{"formula": "CaLaNiO₄", "sg": "No. 107", "xc": "r²SCAN", "remark": "the magnetic order is undecided", "net moment [μB/atom]": 0.00}